First-principles data

r²SCAN molecular dynamics run on reconstruction of clean monoclinic HfO2(001) in which 2 Br were then put in place of O at 0.9 per nm², recoil ejection of Hf from the surface, Hf kicked along the outward surface normal, bonded by 5 Hf-O and 1 Hf-Br bonds, 1.92 Å beneath the topmost atom, 1.06 nm² supercell, T = 0 K (remark: not checked against measurements) finished: outward translational energy of desorbed HfO2 (estimated, 20.01 eV recoil) = 5.48 eV, outward translational energy of desorbed HfO2 (estimated, 33.35 eV recoil) = 18.68 eV